We ran r²SCAN+U on MgNiO<sub>7</sub>P<sub>2</sub> (P-1) and found that its highest phonon frequency is 1251 cm-1, its highest longitudinal phonon frequency at gamma is 1251 cm-1, its mean phonon frequency is 507 cm-1, its Debye temperature of the mean phonon frequency is 972 K, its widest phonon gap is 202 cm-1 and its zero point energy is 94.2 meV/atom.